## N vacancy near the SiO<sub>2</sub>/Si<sub>3</sub>N<sub>4</sub> interface, 4.6 Å into the amorphous Si3N4 from interface 1, at a site bonded to 3 Si
hybrid DFT (HSE06) results
remark: one site in one model; the glass itself may hold the carrier; this method missed its lab check; includes rebonding
vertical transition level relative to the a-Si<sub>3</sub>N<sub>4</sub> valence band maximum, q = -2 → -1: 2.18 eV
E(q = -1, geometry of q = -2) − E(q = -1, relaxed geometry): 1.68 eV
1D configuration coordinate offset ΔQ, charge states -1/-2: 13.9 amu^½ Å